DFT (r2SCAN) gives Au2Ag8InSn in P-1 a calculated band-gap energy of 0.0 eV.

DFT (r2SCAN) predicts that tetragonal Bi₄Ni₄Ti₃ in I-42m has a formation energy from the elements of -0.3 eV atom⁻¹.

r2SCAN+rVV10 predicts that the (11-20) surface of ZrNbCGe in P-3m1 (4.9 Å film) (remark: doubtful: it includes the strain energy of another functional's geometry) has a surface energy per unit area of 2.4 J m⁻².

DFT (r2SCAN) predicts that Hf substituting for La in tetragonal LaVO4 in I41/amd (1 in 8) has a lattice constant a of 7.371 Å, a unit-cell parameter c of 6.490 Å, an average nearest-neighbor distance at the 8-coordinate dopant site of 2.258 Å and a change in average atomic volume of -3.360 %.

HISS+SOC gives the chalcopyrite cadmium silicon phosphide(110) surface (6.0 Å film) a conduction band minimum below the vacuum level of 4.6 eV.

BEEF-vdW gives the (111) face of cubic cesium hexabromotungstate(IV) in Fm-3m (18.3 Å film) a density of electronic states g(E) within roughly 0.2 eV on either side of the Fermi level of 1.466 states/eV per atom.

r2SCAN+SOC gives neutral V_C in orthorhombic ScLaC in Pmmn (36-atom cell, from the pure elements) (remark: doubtful: it includes the strain energy of another functional's geometry) a ΔEf of 1.6 eV.

HISS gives monoclinic WTiTaZrC₄ in Cm a calculated band-gap energy of 0.0 eV.

SCAN+rVV10 gives the (100) surface of CuIrS2 in C2/m (11.7 Å film) a calculated band-gap energy of 0.6 eV.

DFT (PBEsol) gives Sc_Ba in cubic barium zirconate (1 in 8) a substitutional energy of 2.2 eV.

r2SCAN+rVV10 predicts that the orthorhombic nickel arsenic sulfide(010) surface in Pca2₁ (11.2 Å film) (remark: doubtful: it includes the strain energy of another functional's geometry) has a surface energy per unit area of 0.9 J m⁻².

MACE-MPA-0 (machine-learned potential) predicts that the tetragonal Al₂AuTi₃(110) surface in P4/mmm (4.0 Å film) has a surface energy per unit area of 1.5 J m⁻².